Calculated properties

## CuInSiTe₄ (I4̄)
r2SCANh results
calculated minimum direct band gap: 1.96 eV
calculated E_g^SOC: 1.63 eV
theoretical density: 5.39 g/cm³
energy relative to competing phases: 7 meV/atom

## Sc₃RhO₆ (R3̄)
DFT-HSE06 results
calculated band gap: 3.89 eV

## (101) Mn₂Ni surface (I4/mmm)
DFT-r2SCAN results
surface energy γ: 1.96 J m-2

## Cu2SnTeSe2 (Imm2)
DFT-r2SCAN results
magnetization M: 0.00 μB/atom

## Mg₈Hg₇GeO₁₆ (C2/m)
B3LYP results
atomic volume: 13.8 Å³ per atom

## Sc₄V₂₃CuGe₂₄ (C2)
DFT-r2SCAN results
maximum atomic magnetic moment μ_max: 0.65 μ_B
magnetization: 0.00 T
absolute value of the spin polarization at E_F: 2 %

## Ba₂Nb₅O₉ (P4/mmm)
DFT-r2SCAN results
elongation of the Wulff shape: 1
equilibrium crystal shape (ECS) flatness: 1.19
relative area of the most exposed facet family in the Wulff construction: 40 %
area-averaged γ of the equilibrium crystal shape (ECS): 1.35 J m-2
nanoparticle formation energy (size 5 nm): -2.665 eV per atom
equilibrium crystal shape (ECS) sphericity Ψ: 0.88

## AlCr₂S₄ (Fd3̄m)
DFT-r2SCAN results
compression modulus: 89 GPa

## beta-BiNbO₄
DFT-r2SCAN results
ε_elec from r2SCAN: 5.76

## Ca₂AgMn₂V₃O₁₂ (I4₁/acd)
r2SCAN+U results
shear modulus: 43 GPa
elastic modulus: 114 GPa

## CuCrP₂S₆ (C2/c)
DFT-HSE06 results
calculated band gap: 1.86 eV

## Li₃Zn₂Ga₉ (Immm)
DFT-r2SCAN results
atomic volume: 17.0 Å³ per atom